First-principles data

| crystal | space group | system | method | remark | result | experimental value |
|---|---|---|---|---|---|---|
| HgCdSe2 | P3m1 | - | PET-OMat-S (machine-learned potential) | - | volume per atom 30.4 Å³ per atom | - |
| Sc2InAlN4 | No. 10 | (001)-plane biaxial strain: -1.5% | LDA | - | volume per atom 10.4 Å³ per atom | - |
| Ba2ZrTiO6 | P4mm | - | MACE-MPA-0 (machine-learned potential) | - | volume per atom 14.3 Å³ per atom | - |
| La2GaYO6 | R-3 | - | PBE | - | frequency of the lowest Γ-point optical mode (negative values denote imaginary frequencies) 88.02 cm-1 | - |
| Bi2V2O7 | No. 227 | - | PBE+U | - | calculated lowest unoccupied minus highest occupied band energy on the Brillouin-zone sampling grid (can exceed the band gap, 0 if smaller than 0.1 eV) 0.44 eV | - |
| ScB5N6 | No. 189 | - | PBE+D3(BJ) | doubtful | reciprocal of the direction-averaged inverse hole effective mass 2.547 m_e | - |
| Sr3Ru2SnO9 | No. 123 | (110)-plane biaxial strain: +1% | PBE | - | volume per atom 13.2 Å³ per atom | - |
| CsLiCrO4 (lithium cesium chromate) | No. 216 | - | r²SCAN+rVV10 | - | frequency of the lowest Γ-point optical mode (negative values denote imaginary frequencies) -51.63 cm-1 | - |
| HgZn4S3Se2 | No. 8 | - | WC | doubtful: the gap is so narrow that the bands may be inverted | reciprocal of the direction-averaged inverse hole effective mass 0.182 m_e | - |
| Ga7AlP3As5 | No. 8 | - | PBE+D3(BJ) | doubtful: it includes the strain energy of another functional's geometry | E_f -0.34 eV/atom | - |
| Mn2NiAuBi2 | R3m | - | WC | - | magnetic moment 1.50 μB per atom | - |
| cubic BaTiO3 | Pm-3m | - | PBEsol | - | calculated smallest valence-to-conduction band gap at the same k-point 1.856 eV | band gap 3.41 eV (thermal gap from high-temperature equilibrium conductivity (above 600 C), conductivity minimum vs PO2) |
| Gd2GeAs2 | No. 72 | - | PBE+U | - | a 5.905 Å; lattice parameter b 15.66 Å; length of lattice vector c 5.747 Å | - |
| NbVN2 | P-6m2 | - | PBE | - | a 2.866 Å; length of lattice vector c 5.534 Å; D_calc 7.251 g cm⁻³; mean nearest-neighbour distance 2.130 Å | - |
| Hf2TaGeO8 | Pmm2 | at 1.5 GPa | PBEsol | - | a 3.506 Å; lattice parameter b 3.510 Å; length of lattice vector c 10.32 Å; D_calc 9.661 g cm⁻³; mean nearest-neighbour distance 2.004 Å; shortest bond length from O to its first coordination sphere 1.938 Å | - |
| Te3O4 | No. 47 | under an applied pressure of 6 GPa | PBE+D3 | - | volume per atom 20.3 Å³ per atom | - |